Simulation summary

[HSE06 on r²SCAN geometries] amorphous InGaZnO4 of low density (5.24 g/cm³), O atom (bonded to 2 In and 1 Ga; 2.01 Å from the defect) at interstitial H (charge +1; as a hydroxyl; nearest metals Ga at 2.4 Å, Zn at 2.4 Å, In at 3.1 Å, Ga at 3.3 Å and Ga at 3.3 Å) (remark: such values missed their lab check; a learned potential made the glass): ¹⁷O quadrupolar coupling constant C_Q = 4.41 MHz
[ωB97M-V//ωB97X-D3(BJ)] the gas-phase ion-pair formation e⁻ + Mg(NH2) → Mg⁺ + NH2⁻ + e⁻ (remark: not checked against measurements): thermochemical threshold at 0 K = 8.75 eV